Simulation summary

DD-r2SCAN gives a Si vacancy (V_Si) in β-Si₃N₄ (space group P6₃/m) (net spin 2 μB at charge 0 and 1 μB at charge -1) (remark: from an extrapolated curve; such barriers missed their lab check, and real ones can be far lower) a height of the crossing point above the initial-state minimum in the configuration coordinate diagram, hole capture at q = -1 of 0.28 eV.

r2SCAN predicts that interstitial Ta in monoclinic HfO2 (space group P21/c) (net spin 0 μB at charge +3 and 1 μB at charge +2) (remark: the spin is unsure; a lower electronic state was found; from an extrapolated curve; such barriers missed their lab check, and real ones can be far lower) has a classical barrier to electron trapping by the defect in charge state +3, from configuration-coordinate curves of 0.42 eV.

r2SCAN gives a Ta substitutional (Ta_Ge) in diamond-cubic Ge (space group Fd3̄m) (net spin 1 μB at charge 0 and 2 μB at charge -1) (remark: from an extrapolated curve; such barriers missed their lab check, and real ones can be far lower) a height of the crossing point above the initial-state minimum in the configuration coordinate diagram, hole capture at q = -1 of 0.11 eV.

HISS gives a substitutional Rh impurity at the Zr site (Rh_Zr) in monoclinic ZrO₂ (net spin 1 μB at charge -2 and 0 μB at charge -3) (remark: one charge is never the lowest (negative U); such barriers missed their lab check, and real ones can be far lower) a classical barrier to electron trapping by the defect in charge state -2, from configuration-coordinate curves of 0.04 eV and a non-radiative electron-capture barrier by Marcus theory, starting from charge state -2 of 0.03 eV.

r2SCAN predicts that a substitutional Mg impurity at the Si site (Mg_Si) in 4H-SiC (space group P6₃mc) (on the quasi-cubic site of Si, net spin 1 μB at charge -1 and 0 μB at charge -2) (remark: such barriers missed their lab check, and real ones can be far lower) has a classical barrier to electron trapping by the defect in charge state -1, from configuration-coordinate curves of 1.21 eV, a non-radiative electron-capture barrier by Marcus theory, starting from charge state -1 of 2.24 eV and a non-radiative hole-capture barrier by Marcus theory, starting from charge state -2 of 0.41 eV.

DD-r2SCAN gives a vacancy of Ga in InGaZnO4 (space group P2/m) (with its cations ordered, net spin 1 μB at charge -2 and 0 μB at charge -3) (remark: one charge is never the lowest (negative U); the same atoms are lower as another defect; the carrier changes its orbital on the way; such barriers missed their lab check, and real ones can be far lower) a classical barrier to electron trapping by the defect in charge state -2, from configuration-coordinate curves of 0.02 eV, a non-radiative electron-capture barrier by Marcus theory, starting from charge state -2 of 0.05 eV and a non-radiative hole-capture barrier by Marcus theory, starting from charge state -3 of 0.22 eV.

DD-r2SCAN predicts that a substitutional Na impurity at the Ga site (Na_Ga) in hexagonal GaN (net spin 1 μB at charge -1 and 0 μB at charge -2) (remark: from an extrapolated curve; such barriers missed their lab check, and real ones can be far lower) has a height of the crossing point above the initial-state minimum in the configuration coordinate diagram, hole capture at q = -2 of 0.62 eV.

r2SCAN predicts that a Rh interstitial defect (Rhᵢ) in α-Al₂O₃ (net spin 0 μB at charge -1 and 1 μB at charge -2) (remark: the same atoms are lower as another defect; from an extrapolated curve; such barriers missed their lab check, and real ones can be far lower) has a classical barrier to electron trapping by the defect in charge state -1, from configuration-coordinate curves of 0.23 eV and a non-radiative electron-capture barrier by Marcus theory, starting from charge state -1 of 0.23 eV.